Computed values

LaBiO3 in P-43m, element: O, temperature: 1200, vacancies: 2 | PET-MAD corrected by r²SCAN+U, by classical dynamics | log10 of O's tracer diffusion coefficient (or its upper limit) at 1200 K with 2% of its sites empty, in dynamics under a potential corrected by DFT: -5.87 cm²/s | log ionic conductivity of O (or its upper limit) at 1200 K with 2% of its sites empty: -0.41 log₁₀ of S/cm | activation energy of O's diffusion with 2% of its sites empty, in dynamics under a potential corrected by DFT: 0.89 eV
bismuth pyrotitanate in Fd-3m, cubic, element: O, temperature: 1200, vacancies: 2 | PET-MAD corrected by r²SCAN+U, by classical dynamics (remark: an upper limit) | log10 of O's tracer diffusion coefficient (or its upper limit) at 1200 K with 2% of its sites empty, in dynamics under a potential corrected by DFT: -8.55 cm²/s | log ionic conductivity of O (or its upper limit) at 1200 K with 2% of its sites empty: -2.72 log₁₀ of S/cm
Bi2Mg5NiO9 in Aem2, element: O, temperature: 1200, vacancies: 2 | PET-OMat corrected by r²SCAN+U, by classical dynamics | log10 of O's tracer diffusion coefficient (or its upper limit) at 1200 K with 2% of its sites empty, in dynamics under a potential corrected by DFT: -5.59 cm²/s | log ionic conductivity of O (or its upper limit) at 1200 K with 2% of its sites empty: -0.29 log₁₀ of S/cm | activation energy of O's diffusion with 2% of its sites empty, in dynamics under a potential corrected by DFT: 0.39 eV
La$_{3}$Bi$_{5}$O$_{12}$ in I-43m, cubic, element: O, temperature: 1200, vacancies: 2 | PET-MAD corrected by r²SCAN+U, by classical dynamics | log10 of O's tracer diffusion coefficient (or its upper limit) at 1200 K with 2% of its sites empty, in dynamics under a potential corrected by DFT: -6.51 cm²/s | log ionic conductivity of O (or its upper limit) at 1200 K with 2% of its sites empty: -1.17 log₁₀ of S/cm
HfTi$_{3}$O$_{8}$ in P-4m2, tetragonal, element: O, temperature: 1200, vacancies: 2 | PET-MAD corrected by r²SCAN+U, by classical dynamics (remark: from simulated cells that differ widely) | log10 of O's tracer diffusion coefficient (or its upper limit) at 1200 K with 2% of its sites empty, in dynamics under a potential corrected by DFT: -7.31 cm²/s | log ionic conductivity of O (or its upper limit) at 1200 K with 2% of its sites empty: -1.06 log₁₀ of S/cm | activation energy of O's diffusion with 2% of its sites empty, in dynamics under a potential corrected by DFT: 0.73 eV
Ba$_{3}$IrO$_{6}$ in C2/m, monoclinic | PET-OMat corrected by r²SCAN, by classical dynamics (remark: an upper limit) | log10 of O's tracer diffusion coefficient (or its upper limit) at 1200 K with 2% of its sites empty, in dynamics under a potential corrected by DFT: -8.47 cm²/s | log ionic conductivity of O (or its upper limit) at 1200 K with 2% of its sites empty: -3.15 log₁₀ of S/cm
LaBi$_{2}$O$_{4}$I in P4/mmm, tetragonal, element: O, temperature: 1200, vacancies: 2 | PET-MAD corrected by r²SCAN, by classical dynamics | log10 of O's tracer diffusion coefficient (or its upper limit) at 1200 K with 2% of its sites empty, in dynamics under a potential corrected by DFT: -5.58 cm²/s | log ionic conductivity of O (or its upper limit) at 1200 K with 2% of its sites empty: 0.12 log₁₀ of S/cm | activation energy of O's diffusion with 2% of its sites empty, in dynamics under a potential corrected by DFT: 0.32 eV
SrBi$_{2}$O$_{4}$ in C2/c, monoclinic | PET-MAD corrected by r²SCAN+U, by classical dynamics | log10 of O's tracer diffusion coefficient (or its upper limit) at 1200 K with 2% of its sites empty, in dynamics under a potential corrected by DFT: -6.45 cm²/s | log ionic conductivity of O (or its upper limit) at 1200 K with 2% of its sites empty: -1.02 log₁₀ of S/cm
barium thorium oxide in Pnma, orthorhombic, element: O, temperature: 1200, vacancies: 2 | PET-MAD corrected by r²SCAN+U, by classical dynamics | log10 of O's tracer diffusion coefficient (or its upper limit) at 1200 K with 2% of its sites empty, in dynamics under a potential corrected by DFT: -6.80 cm²/s | log ionic conductivity of O (or its upper limit) at 1200 K with 2% of its sites empty: -1.32 log₁₀ of S/cm | activation energy of O's diffusion with 2% of its sites empty, in dynamics under a potential corrected by DFT: 0.60 eV
lead hafnium oxide in R-3c, rhombohedral, element: O, temperature: 1200, vacancies: 2 | PET-MAD corrected by r²SCAN, by classical dynamics | log10 of O's tracer diffusion coefficient (or its upper limit) at 1200 K with 2% of its sites empty, in dynamics under a potential corrected by DFT: -7.25 cm²/s | log10 of O's ionic conductivity (or its upper limit) at 1200 K with 2% of its sites empty, in dynamics under a potential corrected by DFT: -1.73 S/cm | activation energy of O's diffusion with 2% of its sites empty, in dynamics under a potential corrected by DFT: 0.63 eV
Zr2GeO6 in P2/c, element: O, temperature: 1200, vacancies: 2 | PET-MAD corrected by r²SCAN, by classical dynamics | log10 of O's tracer diffusion coefficient (or its upper limit) at 1200 K with 2% of its sites empty, in dynamics under a potential corrected by DFT: -7.35 cm²/s | log ionic conductivity of O (or its upper limit) at 1200 K with 2% of its sites empty: -1.27 log₁₀ of S/cm | activation energy of O's diffusion with 2% of its sites empty, in dynamics under a potential corrected by DFT: 0.73 eV
pyrochlore yttrium hafnate in Fd-3m, cubic, element: O, temperature: 1200, vacancies: 2 | PET-MAD corrected by r²SCAN+U, by classical dynamics | log10 of O's tracer diffusion coefficient (or its upper limit) at 1200 K with 2% of its sites empty, in dynamics under a potential corrected by DFT: -7.23 cm²/s | log ionic conductivity of O (or its upper limit) at 1200 K with 2% of its sites empty: -1.67 log₁₀ of S/cm | activation energy of O's diffusion with 2% of its sites empty, in dynamics under a potential corrected by DFT: 0.83 eV
hafnium titanate in Pmma, orthorhombic, element: O, temperature: 1200, vacancies: 2 | PET-MAD corrected by r²SCAN+U, by classical dynamics (remark: perhaps an upper limit, from simulated cells that differ widely) | log10 of O's tracer diffusion coefficient (or its upper limit) at 1200 K with 2% of its sites empty, in dynamics under a potential corrected by DFT: -7.08 cm²/s
silicon(IV) oxide in P-62c, hexagonal, element: O, temperature: 1200, vacancies: 2 | PET-MAD corrected by r²SCAN, by classical dynamics (remark: an upper limit) | log10 of O's tracer diffusion coefficient (or its upper limit) at 1200 K with 2% of its sites empty, in dynamics under a potential corrected by DFT: -7.65 cm²/s | log ionic conductivity of O (or its upper limit) at 1200 K with 2% of its sites empty: -2.33 log₁₀ of S/cm
Pb$_{2}$ThO$_{4}$ in I4/mmm, tetragonal, element: O, temperature: 1200, vacancies: 2 | PET-MAD corrected by r²SCAN+U, by classical dynamics | log10 of O's tracer diffusion coefficient (or its upper limit) at 1200 K with 2% of its sites empty, in dynamics under a potential corrected by DFT: -6.20 cm²/s | log ionic conductivity of O (or its upper limit) at 1200 K with 2% of its sites empty: -0.62 log₁₀ of S/cm